Simulation summary

- In3Ga2Sb5 [R3m], -1% (0001) biaxial strain: PBEsol volume 31.8 Å³/atom